According to PBEsol, ScPtGa (P-62m, no. 189) has a lowest zone-center optical phonon frequency (negative if imaginary) of 90.03 cm⁻¹. According to PET-OMAD-S (machine-learned potential), PdSn2 (Fm-3m) (-3% uniaxial strain along [001]) has a lowest zone-center optical phonon frequency (negative if imaginary) of 124.2 cm⁻¹. According to PET-OMat-S (machine-learned potential), MgGa2GeN4 (I-42m) (-1.5% uniaxial strain along [001], other dimensions held) has a lowest zone-center optical phonon frequency (negative if imaginary) of 199.0 cm⁻¹. At the rVV10 level, ordered AlOI0.75Br0.25 (Cm, no. 8) (using the Sc4O4I3Br cell parameters) shows a lowest zone-center optical phonon frequency (negative if imaginary) of -190.5 cm⁻¹. At the MEAM (force field) level, L12 MnNi3 (Pm-3m) (+2% uniaxial strain along [110], other dimensions held) shows a lowest zone-center optical phonon frequency (negative if imaginary) of 199.5 cm⁻¹. At the PET-OMat-S (machine-learned potential) level, Au2CuAl (Cmmm) shows a lowest zone-center optical phonon frequency (negative if imaginary) of 36.61 cm⁻¹. According to PET-OMat-S (machine-learned potential), Mo2Ag2Cu (I4mm, no. 107) has a lowest zone-center optical phonon frequency (negative if imaginary) of 72.44 cm⁻¹. According to r²SCAN, K2BaTa2O7 (I4/mmm, no. 139) (using the K2SrTa2O7 cell parameters) has a lowest zone-center optical phonon frequency (negative if imaginary) of 72.99 cm⁻¹, an average high-frequency dielectric constant of 3.962, a mean long-wavelength refractive index of 1.990 and a birefringence Δn (ne − no) of -0.127.